First-principles data

According to DFT-r2SCAN, Ca2Mo3O8 (space group Cm, No. 8) has a density of 5.11 g/cm³, an energy above the convex hull of competing phases of 71 meV atom⁻¹ and a cohesive energy (E_coh) of 5.83 eV per atom. According to DFT-r2SCAN, stannic oxide (space group P-3m1, No. 164) has a theoretical band-gap energy of 2.76 eV. Measurements on SnO2 (rutile, P42/mnm) find a band gap of 3.5 eV. At the PBEsol+DMFT at 600 K, paramagnetic level, FeWN2 (space group P63/mmc, No. 194) (double counting: following, kelvin: 600) shows an Eg (DMFT, paramagnetic) of 0.4 eV, a maximum persistent local moment μ_loc (one Cartesian component, paramagnetic DMFT) of 3.70 Bohr magnetons and a maximum DMFT instantaneous local moment √⟨m_z²⟩ of 3.75 Bohr magnetons. At the G0W0 with spin-orbit coupling level, HfGeSe3 (space group R-3) shows a theoretical band-gap energy of 1.09 eV. At the r2SCAN+rVV10 level, In2AsTe3 (space group Immm, No. 71) shows a ΔEf of -0.20 eV per atom. According to r2SCAN+rVV10, Cs2Sn(NH2)6 (space group P-3, No. 147) has a volume of 10.8 Å³/atom. At the r2SCAN+U level, Mn24ClF47 (space group P1) shows a magnetic moment per atom of 0.00 μ_B/atom. At the DFT-r2SCAN level, Ca2Ag12Ga5 (space group R-3m, No. 166) shows a density of 7.99 g/cm³, an energy above the convex hull of competing phases of 67 meV atom⁻¹, a cohesive energy (E_coh) of 2.92 eV per atom and a total density of states (TDOS) at EF of 0.25 per eV per atom.